Crystal; Space group; System; Method; Remark; ΔE_sub [eV]
monoclinic PbFrSb; No. 12; bismuth replacing antimony, 1/12 substitution; BEEF-vdW; doubtful: it includes the strain energy of another functional's geometry; 0.2
triclinic AlIn5PSb5; No. 1; gallium replacing indium (site 2 of 5), 1/20 substitution; OFR2; doubtful: it includes the strain energy of another functional's geometry; 0.2
trigonal In4N3P; No. 156; tin replacing indium (site 2 of 4), 1/16 substitution; r²SCAN; -; 0.8
MgW2O6; Pmn21; Li substituting for Mg, 1 in 4; OFR2; doubtful: it includes the strain energy of another functional's geometry; -0.2